YZnIn2 (space group P4/mmm), neutral vacant indium site, 32-atom cell | DFT (PBEsol) | DOS within ~0.4 eV of EF: 0.450 states/eV per atom
Co2PdNi4 (space group R-3m) | DFT (PBEsol) | bulk modulus K: 225 GPa
PdNi2Sn4 (space group C2/m) | PET-OMat-S (machine-learned potential) | enthalpy of formation: -0.31 eV atom⁻¹
LaRhSi3 (space group I4mm), neutral vacant rhodium site, 25-atom cell, from the pure elements | DFT (PBEsol) | formation energy: 3.53 eV
InSbTe3 (space group Pnma), 2D sheet, 1 layer | r2SCAN+D3(BJ) | cleavage energy Ecl: 0.32 J/m2
ordered Mg0.4Zn0.6Se0.4Te0.6 (space group Cm), indium-for-zinc substitution (site 1 of 3), 1 in 9 | PBEsol+D3 (remark: doubtful: it includes the strain energy of another functional's geometry) | ΔE_sub: 0.71 eV
Mg3La4 (space group Cmmm), cadmium-for-magnesium substitution, 1 in 12 | mBEEF (remark: doubtful: it includes the strain energy of another functional's geometry) | ΔE_sub: -0.71 eV
MgTl2SnS4 (space group I-42m), Ge substituting for Sn, 1 in 4 | DFT (PBEsol) | ΔE_sub: -0.02 eV